With vdW-DF3-opt2, we obtain for Mg(OH)F (space group P2₁/m) a calculated band gap of a free layer of 4.57 eV. With an optimally tuned hybrid with spin-orbit coupling, we obtain for Y2MgGeO6 (space group P21/c) a calculated band gap of 7.63 eV.